According to DFT (PBEsol), Mg6Al2N (Fm-3m, #225) (in the unit cell of Mg6Ga2N) has an electron-phonon coupling constant λ of 0.329 and an electrons' mean free path at 300 K of 11.56 nm.
At the DFT (PBEsol) level, ZrGe (Fm-3m) shows an electron-phonon coupling constant λ of 0.207 and an electrons' mean free path at 300 K of 12.09 nm.
At the r2SCAN meta-GGA level, TiTa2VC2 (Pm, #6) shows an electron-phonon coupling constant λ of 0.219 and an electrons' mean free path at 300 K of 9.245 nm.
At the r2SCAN meta-GGA level, TaVSn (Imma, #74) shows an electron-phonon coupling constant λ of 0.486 and an electrons' mean free path at 300 K of 3.503 nm.
According to r2SCAN meta-GGA, Nb2Ti2CN2 (Imm2, #44) (in the unit cell of Nb2Mo2CN2) has an electron-phonon coupling constant λ of 0.638 and an electrons' mean free path at 300 K of 3.170 nm.
At the r2SCAN meta-GGA level, Mo6RuAl (Pm-3) (remark: doubtful) shows an electron-phonon coupling constant λ of 2.623 and an electrons' mean free path at 300 K of 0.758 nm.
According to DFT (PBEsol), HfNb (P21/m, #11) (remark: doubtful) has an electron-phonon coupling constant λ of 1.651 and an electrons' mean free path at 300 K of 1.406 nm.
At the DFT (PBEsol) level, IrPt3 (Cmmm, #65) shows an electron-phonon coupling constant λ of 0.514 and an electrons' mean free path at 300 K of 4.227 nm.
At the DFT (PBEsol) level, Zr2TiPtSi4 (Pm, #6) (remark: doubtful) shows an electron-phonon coupling constant λ of 0.273 and an electrons' mean free path at 300 K of 5.171 nm.
At the r2SCAN meta-GGA level, TaNb2Mo3 (Cmmm, #65) shows an electron-phonon coupling constant λ of 0.343 and an electrons' mean free path at 300 K of 12.37 nm.
According to r2SCAN meta-GGA, V2Ti2CN (Pm, #6) has an electron-phonon coupling constant λ of 0.428 and an electrons' mean free path at 300 K of 3.209 nm.
According to r2SCAN meta-GGA, NiGaSn (F-43m, #216) has an electron-phonon coupling constant λ of 0.343 and an electrons' mean free path at 300 K of 14.56 nm.